Computed values

[Boltzmann equation in the hybrid HSE06] Ag2CoCuO4 (space group P2/m, monoclinic) (remark: without scattering by spins, k-mesh untested): anisotropy factor κ_lat(max)/κ_lat(min) at T = 300 K from the BTE with the HSE06 hybrid functional = 1.21, HSE06-BTE phonon thermal conductivity at 300 K, minimised over all directions = 37.53 W/m·K, directionally averaged HSE06 κL at 300 K = 40.82 W/m·K
[Boltzmann equation in the hybrid HSE06] AgNi2O6Te (space group P1, triclinic) (remark: without scattering by spins, k-mesh untested): anisotropy factor κ_lat(max)/κ_lat(min) at T = 300 K from the BTE with the HSE06 hybrid functional = 1.70, HSE06-BTE phonon thermal conductivity at 300 K, minimised over all directions = 4.10 W/m·K, directionally averaged HSE06 κL at 300 K = 5.68 W/m·K